First-principles data

crystal & space group & functional & remark & formation energy from the elements [eV per atom] & experimental value \\
\hline
Cu3Nb & Pm-3m & HSE06 & - & 0.46 & - \\
Zn2BeSTe2 & P6_3mc & SCAN & doubtful: it includes the strain energy of another functional's geometry & -0.60 & - \\
PtCdMgO4 & Imma & PBEsol & - & -1.40 & - \\
CrTi2H2 & I4/mmm & HSE06 & - & -0.08 & - \\
Cd2Zn3S3Se2 & Imm2 & LDA & - & -0.72 & - \\
SnPt10Ge & P-1 & MACE-MPA-0 (machine-learned potential) & - & -0.18 & - \\
Ru5Cu3 & Amm2 & MACE-MPA-0 (machine-learned potential) & - & 0.27 & - \\
Sc2GeSe & R-3m & r2SCAN & - & -1.44 & - \\
lithium arsenide (Li3As) & P6_3/mmc & PBEsol+D3 & - & -0.76 & formation enthalpy = -340 kJ/mol \\
RuGe2 & C2/m & PET-MAD-S 1.6 (machine-learned potential) & - & -0.22 & - \\
ZnBeS2 & Pmc2_1 & r2SCAN+rVV10 & doubtful: it includes the strain energy of another functional's geometry & -1.12 & - \\
MoCu4 & I4/mmm & r2SCAN & - & 0.10 & - \\
BGaAlP3 & P3m1 & MACE-MPA-0 (machine-learned potential) & - & -0.21 & - \\
AlInLi2Se4 & I-4 & MACE-MPA-0 (machine-learned potential) & - & -1.00 & - \\
CuCsS & Cmcm & PET-OMat-S (machine-learned potential) & - & -0.79 & - \\
Ge3Se4O2 & P1 & r2SCAN & - & -0.65 & - \\
Al4InN2As3 & R3m & LDA & doubtful: it includes the strain energy of another functional's geometry & -0.45 & - \\
Hg3S2Te & I-4m2 & PET-OMat-S (machine-learned potential) & - & -0.12 & - \\
Zn3CdSe3Te & R3m & r2SCAN & - & -0.73 & - \\
HfCs2Cl2I4 & C2/m & r2SCAN+D3(BJ) & - & -1.91 & - \\
YTiC & P4/nmm & RPA@r2SCAN & - & -0.36 & - \\
Ni2Cu3Al3 & P-62m & LDA & doubtful: it includes the strain energy of another functional's geometry & -0.34 & - \\
ZnNiPtSc & I-4m2 & MACE-MPA-0 (machine-learned potential) & - & -0.71 & - \\
Al4NP2As & Pm & SOGGA11 & - & -0.72 & - \\
A15 Nb3Pt & Pm-3n & r2SCAN & - & -0.46 & - \\
ZnCd2MgTe4 & R3m & r2SCAN & - & -0.67 & - \\
Zr2NiP & Amm2 & PET-OMat-S (machine-learned potential) & - & -1.01 & - \\
Bi4Al2Ga3Sb & P1 & PET-OMat-S (machine-learned potential) & - & 0.03 & - \\
ZnCu2Ni & P4/mmm & vdW-DF-C09 & - & -0.14 & - \\
Sn2Sc6O & Fm-3m & SevenNet-0 (machine-learned potential) & - & -1.12 & - \\
Al4Ba3O9 & R-3m & r2SCAN+rVV10 & doubtful: it includes the strain energy of another functional's geometry & -3.17 & - \\
KAlS2 & P-4m2 & r2SCAN+D3(BJ) & - & -1.39 & - \\